[GGA-PBEsol] cubic Ti2C: shear modulus = 84 GPa, Young's modulus = 213 GPa
[r²SCAN] (101)-oriented ordered SrZr0.75Ti0.25O3 surface (P4/mmm) (remark: perhaps lowered by a distortion): surface energy = 1.17 J/m²
[r²SCAN+U] Bi2Fe2In2O9 (Pbam): density = 6.86 g/cm³, energy above competing phases = 78 meV/atom
[r²SCAN] V3Cr2B6 (Cmmm), (111) surface, no spin: work function = 4.83 eV
[Meep, on r²SCAN] hcp V (P6_3/mmc): wire-grid extinction ratio at 193 nm = 8.1 dB, wire-grid transmittance at 193 nm = 27 %
[r²SCAN] ZrRh2Au (Fm-3m): formation energy = -0.56 eV per atom
[r²SCAN] (105)-oriented MgTi4Co5 surface (P4/mmm): work function = 4.26 eV
[r²SCAN] CaHf(BO3)2 (R-3): computed Kane energy of the transition across the least direct gap = 0.24 eV
[an optimally tuned hybrid with spin-orbit coupling] Ag3AsS4 (Pmn2_1): computed band gap = 1.86 eV
[r²SCAN] CuAlGeTe4 (I-4): bulk modulus = 36 GPa
[r²SCAN with independent particles and HSE06's gap] GePN3 (Cc): Abbe number = 40.2, spread of the onset of absorption between polarisations = 0.48 eV, electronic permittivity by independent particles = 4.04, limiting solar efficiency of a film 500 nm thick = 0.0 %, absorption coefficient at 589 nm = 0.00 per μm
[Boltzmann equation in the hybrid HSE06] SrSi6N8 (Imm2), temperature: 300: mean lattice thermal conductivity at 300 K by the Boltzmann equation in HSE06 = 12.99 W/(m K), mean width of the phonons, as a share of their frequency, at 300 K by the Boltzmann equation in HSE06 = 0.99 %, share of the lattice thermal conductivity that is tunnelling between modes at 300 K by the Boltzmann equation in HSE06 = 2.83 %
[r²SCAN] Y2IrGa3 (P6_3/mmc): magnetic moment = 0.00 μB per atom
[r²SCAN] (0001)-oriented Au2ZnAl2 surface (P-3m1): surface energy = 1.07 J/m²
[GGA-PBEsol] NbCrGe (P-62m): magnetic moment = 0.00 μB per atom
[r²SCAN+rVV10] ordered Sc2Se0.5S2.5 (C2/m): lattice thermal conductivity along a at 300 K by the Boltzmann equation in r2SCAN = 4.96 W/(m K), lattice thermal conductivity along b at 300 K by the Boltzmann equation in r2SCAN = 8.92 W/(m K), lattice thermal conductivity along c at 300 K by the Boltzmann equation in r2SCAN = 3.27 W/(m K), free path beyond which half of the heat is carried at 300 K by the Boltzmann equation in r2SCAN = 27.6 nm, mean lattice thermal conductivity with one isotope of each element at 300 K by the Boltzmann equation in r2SCAN = 5.66 W/(m K), share of the heat-carrying phonons' scattering that is by four-phonon collisions at 300 K by the Boltzmann equation in r2SCAN = 6.1 %